| crystal | case | functional | remark | newly formed Hf-O bond length in the product [Å] |
|---|---|---|---|---|
| methylated amorphous SiO2 (a model of SiOCH), with 2.8 Si-CH3 and 1.4 OH per nm² | reaction O-H* + HfI4 → O-HfI3* + HI, 1.45 nm² cell | r²SCAN+rVV10 | one patch of a glass that a learned potential made; the slab may have a lower form | 1.90 |